Computed values

RuCoSi₂ in P4/mmm | optB88-vdW | density of states within about 0.2 eV of the Fermi energy 0.456 states/eV per atom
Ni (111), 4.0 Å thick film | DFT-LDA | density of states within about 0.2 eV of the Fermi energy 1.931 states/eV per atom | spin polarization near the Fermi level -81.86 % | largest single-site spin moment (m_max) 0.748 μ_B
Ti₃AlN₄ in P3m1 | rev-vdW-DF2 | density of states within about 0.2 eV of the Fermi energy 0.603 states/eV per atom
D022-TiGa₃ | GGA-PBE | density of states within about 0.2 eV of the Fermi energy 0.357 states/eV per atom | Fermi-surface average of vF 5.566 10⁵ m/s
TiGeSi in Fdd2 | PW91 | density of states within about 0.2 eV of the Fermi energy 0.374 states/eV per atom
Pb₄C₃Ge in P3m1 | r²SCAN | density of states within about 0.2 eV of the Fermi energy 0.217 states/eV per atom
Hf₄C₃N (11-20) in R-3m, 6.6 Å thick film | GGA-PBE | density of states within about 0.2 eV of the Fermi energy 0.328 states/eV per atom
NiCuAl (010) in Imm2, 8.3 Å thick film | GGA-PBE | density of states within about 0.2 eV of the Fermi energy 0.509 states/eV per atom
moncheite (PtTe₂), (10-10)-oriented surface, 7.0 Å thick film | GGA-PBEsol | density of states within about 0.2 eV of the Fermi energy 0.189 states/eV per atom
HfWN₂ (11-20) in P-6m2, 3.7 Å thick film | GGA-PBE | density of states within about 0.2 eV of the Fermi energy 0.558 states/eV per atom
HfTiS2Se2 in Cm, sheet, 2 layers | PBE+D3(BJ) (remark: doubtful) | density of states within about 0.2 eV of the Fermi energy 0.090 states/eV per atom
black As, two-dimensional (2D) nanosheet, thickness of 5 layers | PBEsol+D3(BJ) | density of states within about 0.2 eV of the Fermi energy 0.082 states/eV per atom
Ti2BC in P21/m | GGA-PBEsol | density of states within about 0.2 eV of the Fermi energy 0.412 states/eV per atom
PtPd, (100) film, about 9 Å thick ({111} on the underlying cubic axes), with Au for the outermost Pd | PW91 | density of states within about 0.2 eV of the Fermi energy 1.560 states/eV per atom
Heusler MgNi₂Sn (110), 6.6 Å thick film | revPBE | density of states within about 0.2 eV of the Fermi energy 0.627 states/eV per atom
niccolite (NiAs), (10-10)-oriented surface, 12.5 Å thick film | r²SCAN | density of states within about 0.2 eV of the Fermi energy 0.532 states/eV per atom
NbSSe in R3m, two-dimensional (2D) nanosheet, thickness of 4 layers | LDA (VWN) | density of states within about 0.2 eV of the Fermi energy 0.893 states/eV per atom
δ-WN (11-20), 8.6 Å thick film | GGA-PBE | density of states within about 0.2 eV of the Fermi energy 0.537 states/eV per atom
Nb₃Cl₈ in P-3m1, two-dimensional (2D) nanosheet, 1L nanosheet | PBE+D3(BJ) | density of states within about 0.2 eV of the Fermi energy 0.480 states/eV per atom
Sn in Fm-3m, (001) surface, 9.5 Å film | GGA-PBEsol | density of states within about 0.2 eV of the Fermi energy 0.505 states/eV per atom
ZrTe₂ in P-3m1, two-dimensional (2D) nanosheet, thickness of 3 layers | WC | density of states within about 0.2 eV of the Fermi energy 0.331 states/eV per atom
Hg₃In (100) in Pmmn, 8.5 Å thick film | GGA-PBEsol (remark: doubtful) | density of states within about 0.2 eV of the Fermi energy 0.431 states/eV per atom
TiW2 in P-3m1 | GGA-PBEsol | density of states within about 0.2 eV of the Fermi energy 1.045 states/eV per atom | Fermi-surface average of vF 3.773 10⁵ m/s
ZnGePAs in R3m | optB86b-vdW | density of states within about 0.2 eV of the Fermi energy 0.234 states/eV per atom | Fermi-surface average of vF 4.252 10⁵ m/s